Calculated properties

Formula, Case, Method, Remark, Average length of the stretching bonds [Å]
clean Si(001)-2×1, "band of the antisymmetric Si-H stretch of SiH2 bonded to two Si (one mode per cell) at the reacting site after the step SiH2(g) → SiH2* (at the two atoms of one dimer (bare Si and bare Si)), 2.4 nm² cell", rev-vdW-DF2, the product may have lower forms, 1.495